## ScCuAl (P-62m)
DFT-r2SCAN results
bulk modulus: 105 GPa